{"compound": "HfTiSi2O8", "space_group": "I-4m2", "system": "under biaxial strain of +1.2% in the (001) plane", "method": "GGA-PBE", "directionally averaged hole effective mass (harmonic mean) [m_e]": 2.198, "average in-plane normal stress (+ tensile, − compressive) [GPa]": 3.879}
{"compound": "MgCdZnS3", "space_group": "P3m1", "method": "WC", "directionally averaged hole effective mass (harmonic mean) [m_e]": 0.462}
{"compound": "MgCdZn2S4", "space_group": "P3m1", "method": "PBE+D3(BJ)+U", "directionally averaged hole effective mass (harmonic mean) [m_e]": 0.603}
{"compound": "marcasite iron disulfide", "system": "uniaxial strain ∥ [001]: -0.8%", "method": "GGA-PBE", "directionally averaged hole effective mass (harmonic mean) [m_e]": 0.833, "E_strain [meV atom⁻¹]": 0.762, "uniaxial stress (tension positive) [GPa]": -2.099}
{"compound": "SrPbTi2O6", "space_group": "Pmm2", "system": "at the lattice parameters of SrPbZr2O6", "method": "GGA-PBE", "remark": "doubtful", "directionally averaged hole effective mass (harmonic mean) [m_e]": 1.306}
{"compound": "KSrBr3", "space_group": "P4/mbm", "method": "GGA-PBE", "remark": "doubtful", "directionally averaged hole effective mass (harmonic mean) [m_e]": 1.446}
{"compound": "WMoO6", "space_group": "Amm2", "system": "under an applied pressure of 4.5 GPa", "method": "GLLB-SC", "remark": "doubtful", "directionally averaged hole effective mass (harmonic mean) [m_e]": 1.970}
{"compound": "In6AlGaS8", "space_group": "Amm2", "method": "rSCAN", "directionally averaged hole effective mass (harmonic mean) [m_e]": 0.571}
{"compound": "Sc2Al3B3N8", "space_group": "Pm", "method": "LAK", "directionally averaged hole effective mass (harmonic mean) [m_e]": 1.377}
{"compound": "Ba2TiSnO6", "space_group": "P4/mmm", "system": "under biaxial strain of -1.6% in the (100) plane", "method": "r²SCAN", "remark": "doubtful", "directionally averaged hole effective mass (harmonic mean) [m_e]": 1.196}
{"compound": "cubic strontium hafnate", "method": "r²SCAN", "remark": "doubtful", "directionally averaged hole effective mass (harmonic mean) [m_e]": 1.260}
{"compound": "CuAu-I AlInAs2", "system": "uniaxial strain ∥ [110]: -0.8%", "method": "GGA-PBE", "directionally averaged hole effective mass (harmonic mean) [m_e]": 0.119, "E_strain [meV atom⁻¹]": 0.367, "uniaxial stress (tension positive) [GPa]": -0.454}